Calculated properties

Calculations on a neutral zinc-site vacancy (V_Zn) (site 3 of 6) in CdZn₃S₃Te (No. 156) (48-atom simulation cell) with DFT-PBEsol (remark: doubtful) yield a net spin moment of the cell of 0.187 μB and a largest spin moment on one atom of 0.036 μB. With DFT-PBEsol, we obtain for neutral interstitial tungsten (Wᵢ) in yttrium tungsten nitride (YWN₃) (No. 63) (30-atom host supercell, chemical potentials taken from the elemental phases) a defect formation energy of 4.18 eV.